ordered Ga0.5Al0.5Sb(11-20) slab [P3m1, trigonal], film thickness 6.6 Å
functional: PBE0@PBE
electron affinity: 4.05 eV

KO3Br(11-20) slab [R3m, rhombohedral], film thickness 9.1 Å
functional: HSE06@PBE
electron affinity: 1.84 eV

ordered In0.5Ga0.5As(11-20) slab [P3m1, trigonal], film thickness 8.4 Å
functional: PBE
electron affinity: 3.99 eV

Sn3SSe2(10-10) slab [P-3m1, trigonal], film thickness 10.8 Å
functional: HSE06
electron affinity: 4.11 eV

GaAlNAs(11-20) slab [R3m, rhombohedral], film thickness 7.1 Å
functional: r2SCAN
electron affinity: 4.46 eV

BCT-zinc(II) oxide(1 0 0) slab, film thickness 8.3 Å
functional: PBEsol
electron affinity: 4.57 eV
measured: ZnO (P63mc): electron affinity = 4.2 eV (approximate)

SnPtS2Se2 [C2/m, monoclinic], isolated sheet, 2 monolayers
functional: PBE+D3(BJ)
electron affinity: 4.81 eV

InGaAlP3 (indium gallium aluminum phosphide) [Imm2, orthorhombic], (0 1 0)-oriented surface, film thickness 4.0 Å
functional: optB88-vdW
electron affinity: 3.85 eV